Simulation summary

Compound & Symmetry & System & Method & Remark & Strain along the (0001) plane normal [%] \\
\hline
HfNb$_2$CN$_2$ & P3m1 & under biaxial strain of -1.5% in the (0001) plane & LDA & - & 1.691 \\
ZrCo$_6$Ge$_3$Si$_3$ & P$\bar{6}$m2 & under biaxial strain of -1% in the (0001) plane & GGA-PBEsol & - & 0.528 \\
tungsten molybdenum chromium nitride WMo$_2$CrN$_4$ & P3m1 & under biaxial strain of -0.5% in the (0001) plane & GGA-PBE & doubtful & 0.271 \\
Ti$_2$CSi & R$\bar{3}$m & under biaxial strain of -0.8% in the (0001) plane & GGA-PBEsol & - & 0.544 \\
lanthanum bismuth indium oxide LaBiIn$_2$O$_6$ & P$\bar{3}$m1 & under biaxial strain of -1.6% in the (0001) plane & GGA-PBEsol & - & 1.996 \\
lithium niobium bismuth oxide Li$_2$NbBiO$_6$ & R$\bar{3}$ & under biaxial strain of +0.8% in the (0001) plane & GGA-PBEsol & - & -0.729 \\
In$_4$Se$_3$S & P3m1 & under biaxial strain of -2% in the (0001) plane & PBE+D3(BJ) & - & 1.329 \\
Sn$_2$S$_2$SeTe & P3m1 & under biaxial strain of -2% in the (0001) plane & PBE+D3(BJ) & - & 1.904 \\
high quartz (silica) & - & under biaxial strain of -1% in the (0001) plane & GGA-PBE & - & 1.176 \\
Co2Ni3Cu2 & R3m & -1% biaxial strain in the (0001) plane & GGA-PBE & - & 0.595 \\
TaW4C5 & P-6m2 & +3% biaxial strain in the (0001) plane & GGA-PBEsol & - & -1.029 \\
SrMg2N2 & P-3m1 & -3.6% biaxial strain in the (0001) plane & GGA-PBE & - & 2.107 \\
GeSi$_5$C$_5$Sn & P3m1 & under biaxial strain of +0.5% in the (0001) plane & GGA-PBE & - & -0.290 \\
molybdenum indium selenide Mo$_3$InSe$_3$ & P6$_3$/m & under biaxial strain of -3% in the (0001) plane & GGA-PBEsol & - & 0.778 \\
aluminum scandium indium nitride Al$_6$ScInN$_8$ & R$\bar{3}$m & under biaxial strain of -1% in the (0001) plane & GGA-PBE & - & 0.257 \\
MgZnO2 & R-3m & -2.4% biaxial strain in the (0001) plane & GGA-PBE & - & 1.393 \\
Ni7Al2Ga2 & P-6m2 & -3% biaxial strain in the (0001) plane & GGA-PBE & - & 1.652 \\
PbSnSTe & R3m & under biaxial strain of -1.5% in the (0001) plane & GGA-PBEsol & - & 1.626 \\
PbSi$_4$C$_5$ & R3m & under biaxial strain of +2.4% in the (0001) plane & GGA-PBE & - & -0.529 \\
C40 molybdenum disilicide & - & under biaxial strain of +1% in the (0001) plane & GGA-PBE & - & -0.584 \\
bismuth telluride & R$\bar{3}$m & under biaxial strain of -1.5% in the (0001) plane & PBE+D3(BJ) & - & 1.654 \\
ScAl3C3 & P63/mmc & +0.75% biaxial strain in the (0001) plane & r²SCAN & - & -0.307 \\
GeSi$_5$ & P3m1 & under biaxial strain of -2% in the (0001) plane & GGA-PBE & - & 0.659 \\
hafnium ditelluride & P$\bar{3}$m1 & under biaxial strain of +1% in the (0001) plane & PBE+D3(BJ) & - & -0.423 \\
InAlO3 & R3c & -2% biaxial strain in the (0001) plane & GGA-PBEsol & - & 1.533 \\
scandium yttrium aluminum oxide ScYAl$_2$O$_6$ & P$\bar{3}$m1 & under biaxial strain of -3% in the (0001) plane & GGA-PBE & - & 3.052 \\
Ge5Si9 & R3m & -3% biaxial strain in the (0001) plane & GGA-PBEsol & - & 1.420 \\
indium gallium oxide In$_3$GaO$_6$ & R3 & under biaxial strain of -1.6% in the (0001) plane & GGA-PBEsol & - & 1.630 \\
TiMoS$_2$Te$_2$ & P$\bar{6}$m2 & under biaxial strain of -1.5% in the (0001) plane & PBE+D3(BJ) & - & 1.089 \\
rhombohedral germanium telluride & - & under biaxial strain of -1.5% in the (0001) plane & GGA-PBEsol & - & 1.412 \\
HfNi$_6$Ge$_3$Si$_3$ & P$\bar{6}$m2 & under biaxial strain of -2.25% in the (0001) plane & GGA-PBEsol & - & 1.332 \\
W$_4$S$_5$Se$_3$ & P3m1 & under biaxial strain of -1% in the (0001) plane & PBE+D3(BJ) & - & 0.358 \\